{"formula": "Sr3Zn2Ge4", "sg": "C2/m", "xc": "r2SCAN", "unscreened Drude plasma energy [eV]": 2.28, "minimum Drude plasma frequency over polarization directions [eV]": 1.07, "energy of the lowest plasmon mode [eV]": 12.39, "solar absorptance of an opaque sample [%]": 57, "T_vis of a 10 nm film [%]": 26, "spectral extent of optical hyperbolicity [eV]": 0.22}
{"formula": "Y2AgC", "sg": "R-3m", "xc": "r2SCAN", "unscreened Drude plasma energy [eV]": 3.61, "minimum Drude plasma frequency over polarization directions [eV]": 2.83, "energy of the lowest plasmon mode [eV]": 12.08, "solar absorptance of an opaque sample [%]": 53, "T_vis of a 10 nm film [%]": 29, "spectral extent of optical hyperbolicity [eV]": 0.00}
{"formula": "Ca3Ag6In5", "sg": "Immm", "xc": "r2SCAN", "unscreened Drude plasma energy [eV]": 4.38, "minimum Drude plasma frequency over polarization directions [eV]": 4.01, "energy of the lowest plasmon mode [eV]": 9.79, "LSPR quality factor −ε′/ε″ (λ = 633 nm)": 0.62, "solar absorptance of an opaque sample [%]": 30, "T_vis of a 10 nm film [%]": 30}
{"formula": "Cu5Si", "sg": "Cm", "xc": "r2SCAN", "unscreened Drude plasma energy [eV]": 6.45, "minimum Drude plasma frequency over polarization directions [eV]": 6.10, "energy of the lowest plasmon mode [eV]": 15.16, "LSPR quality factor −ε′/ε″ (λ = 633 nm)": 0.90, "solar absorptance of an opaque sample [%]": 29, "T_vis of a 10 nm film [%]": 27}
{"formula": "MgZrPd2Zn2", "sg": "P-3m1", "xc": "r2SCAN", "unscreened Drude plasma energy [eV]": 5.12, "minimum Drude plasma frequency over polarization directions [eV]": 4.53, "energy of the lowest plasmon mode [eV]": 13.57, "LSPR quality factor −ε′/ε″ (λ = 633 nm)": 0.31, "solar absorptance of an opaque sample [%]": 36, "T_vis of a 10 nm film [%]": 31}
{"formula": "Y2TaMnSi2", "sg": "P-4m2", "xc": "r2SCAN", "unscreened Drude plasma energy [eV]": 2.25, "minimum Drude plasma frequency over polarization directions [eV]": 2.11, "energy of the lowest plasmon mode [eV]": 16.19, "solar absorptance of an opaque sample [%]": 51, "T_vis of a 10 nm film [%]": 30, "spectral extent of optical hyperbolicity [eV]": 0.00}
{"formula": "Y3Rh9Sn3Ge2", "sg": "P-62m", "xc": "r2SCAN", "unscreened Drude plasma energy [eV]": 2.44, "minimum Drude plasma frequency over polarization directions [eV]": 1.52, "energy of the lowest plasmon mode [eV]": 12.80, "LSPR quality factor −ε′/ε″ (λ = 633 nm)": 0.05, "solar absorptance of an opaque sample [%]": 44, "T_vis of a 10 nm film [%]": 26}
{"formula": "Sc3PtIn3Sn2", "sg": "P-62m", "xc": "r2SCAN", "unscreened Drude plasma energy [eV]": 3.25, "minimum Drude plasma frequency over polarization directions [eV]": 2.58, "energy of the lowest plasmon mode [eV]": 13.33, "solar absorptance of an opaque sample [%]": 48, "T_vis of a 10 nm film [%]": 22, "spectral extent of optical hyperbolicity [eV]": 0.00}
{"formula": "BaSrRhCu", "sg": "R3m", "xc": "r²SCAN+rVV10", "unscreened Drude plasma energy [eV]": 2.01, "minimum Drude plasma frequency over polarization directions [eV]": 1.79, "energy of the lowest plasmon mode [eV]": 8.23, "solar absorptance of an opaque sample [%]": 50, "T_vis of a 10 nm film [%]": 35, "spectral extent of optical hyperbolicity [eV]": 0.00}
{"formula": "Dy6FeSb2", "sg": "P-62m", "xc": "r²SCAN+rVV10", "unscreened Drude plasma energy [eV]": 2.03, "minimum Drude plasma frequency over polarization directions [eV]": 1.87, "energy of the lowest plasmon mode [eV]": 14.39, "solar absorptance of an opaque sample [%]": 51, "T_vis of a 10 nm film [%]": 37, "spectral extent of optical hyperbolicity [eV]": 0.00}
{"formula": "MnCo2", "sg": "P-3m1", "xc": "r2SCAN", "unscreened Drude plasma energy [eV]": 6.25, "energy of the lowest plasmon mode [eV]": 15.58, "LSPR quality factor −ε′/ε″ (λ = 633 nm)": 0.25, "solar absorptance of an opaque sample [%]": 35, "T_vis of a 10 nm film [%]": 25, "spectral extent of optical hyperbolicity [eV]": 0.00}
{"formula": "BaMgIrAl2", "sg": "P4/mmm", "xc": "r2SCAN", "unscreened Drude plasma energy [eV]": 2.60, "minimum Drude plasma frequency over polarization directions [eV]": 2.46, "energy of the lowest plasmon mode [eV]": 11.80, "solar absorptance of an opaque sample [%]": 59, "T_vis of a 10 nm film [%]": 27, "spectral extent of optical hyperbolicity [eV]": 0.00}